Q: What does RPBE//rev-vdW-DF2 give for the reaction PFO* → PO* + F* on Ru(0001)?
A: The activation barrier from the adsorbed reactant is 0.79 eV.

Q: What does PBE0-D3(BJ) on r2SCAN+rVV10 geometries give for the reaction Si-O + H2O → Si-OH + H-O of one molecule with one Si-O bond in PSG with a cation fraction P/(P + Si) of 1/9 (model Si₃₂P₄O₇₄) (breaking one 1.62 Å bond, chosen for its low saddle-point energy, between an attacked Si with 4 O ligands and a leaving O linking 2 Si at an angle of 132°) (remark: the glass is a bond-switching model)?
A: The calculated gap of the cell at Γ (before the molecule comes) is 7.85 eV, the calculated gap of the cell at Γ (with the molecule beside it, before it reacts) is 7.81 eV, the calculated gap of the cell at Γ (at the transition state) is 7.86 eV and the calculated gap of the cell at Γ (in the product) is 7.88 eV.

Q: What does harmonic transition-state theory on rev-vdW-DF2 give for the reaction NiF* → Ni* + F* on Si-terminated NiSi2(111) (remark: this method missed its lab check on barriers; the saddle is mainly another motion than the bond's breaking)?
A: The log10 of the forward rate constant in s⁻¹ (200 °C) is 12.0, the log10 of the forward rate constant in s⁻¹ (300 °C) is 12.0, the log10 of the forward rate constant in s⁻¹ (400 °C) is 12.0 and the log10 of the backward rate constant in s⁻¹ (300 °C, per site at unit coverages) is -1.0.

Q: What does rev-vdW-DF2//r2SCAN+rVV10 give for the etch step (*NH)(*O)2SiF + HF(g) + NH3(g) → (*NH)(*O)SiF2 + *OH + NH3(g) (HF breaking the Si-O back bond, with NH3 as the proton's relay; NH in place of one of the site's O neighbours) on α-cristobalite SiO2(101) with 4.9 single silanols per nm² (1.63 nm² cell) (remark: not checked against measurements; a better way to the gas may need less)?
A: The desorption energy of the gaseous product is 0.57 eV.

Task: estimate the LAK on r2SCAN geometries result for a Zn atom (bonded to 4 O; 3.38 Å from the defect) at interstitial H (charge -1; as a hydroxyl; nearest metals Ga at 2.4 Å, Zn at 2.6 Å, In at 2.9 Å, Zn at 3.0 Å and Zn at 3.0 Å) in amorphous 1:3:2 indium-gallium-zinc oxide (remark: such values missed their lab check; a learned potential made the glass; metals trap two of the electrons, and in HSE06 such forms are almost never as stable as charge +1; includes a lasting rearrangement of the glass).
Answer: quadrupole coupling C_Q of ⁶⁷Zn 25.2 MHz

Q: What does optB88-vdW//rev-vdW-DF2 give for the reaction Ni(dmap)* → Ni(CH3N(CH3)CH2C(CH3)O)* + H* on Ni/Si-terminated NiSi(010) (axes b < a < c) (dmap: 1-dimethylamino-2-propoxide) (remark: the same calculation in rev-vdW-DF2 missed its lab check; the barrier may be too low, as DFT didn't follow the whole path)?
A: The activation barrier from the adsorbed reactant is 1.52 eV.

Task: estimate the LAK on r2SCAN geometries result for heavily hydrogen-doped β-Ga₂O₃ (C2/m) with dopants occupying 2.78% of the oxygen sites (1.6×10²¹ atoms/cm³) (ordered array of neutral impurities, 3 nearest-neighbor Ga of which 1 tetrahedral, pure host's r2SCAN lattice, local symmetry Cs, spin-orbit coupling neglected) (remark: not checked against measurements; another form is close in energy, and other methods may prefer it).
Answer: shift on doping of the lowest level into which the valence band edge splits -0.074 eV, spectral weight of the lowest level into which the valence band edge splits 27 %, shift on doping of the second-lowest level into which the valence band edge splits -0.027 eV and spectral weight of the second-lowest level into which the valence band edge splits 58 %

Task: estimate the PBEsol result for O diffusion along the Σ11 (113)[1-10] symmetric tilt grain boundary in fcc Rh (remark: the same calculation in r2SCAN missed its lab check).
Answer: energy of the substitutional O above the most stable state of O there 0.49 eV and energy of the interstitial O above the most stable state of O there 0.00 eV

Q: What does r2SCAN-D4//ωB97X-D3(BJ) give for the gas-phase dissociative electron attachment e⁻ + SnCl2(NMe2)2 → SnCl2(NMe2)⁻ + NMe2 (remark: not checked against measurements)?
A: The thermochemical threshold energy at 0 K is -1.17 eV.

Q: What does ωB97M-V//ωB97X-D3(BJ) give for the gas-phase reaction SiClBrI₂⁻ → SiClBrI⁻ + I (remark: not checked against measurements)?
A: The dissociation energy at 0 K is 1.29 eV.

Q: What does optB88-vdW//rev-vdW-DF2 give for the loss of one H atom from adsorbed HN(CH₃)₂ to the Al/Ni-terminated NiAl(110) surface, leaving N(CH₃)₂* and H* (remark: not checked against measurements)?
A: The reaction energy (each species adsorbed separately) is 0.38 eV.

Q: What does r²SCAN give for MnP-type PtSi (remark: not checked against measurements; the lattice has imaginary phonons at 295 K in one or more functionals)?
A: The share of the Fermi surface area (open sheets) is 51 % and the share of the Fermi surface area (closed electron pockets) is 49 %.